Simulation summary

crystal, space group, method, mean Li Bader volume [Å^3], mean Ta Bader volume [Å^3], mean Nb Bader volume [Å^3], mean Se Bader volume [Å^3]
ordered LiTa0.5Nb0.5Se2, "P-6m2, no. 187", r²SCAN, 3.6, 15.0, 14.8, 27.0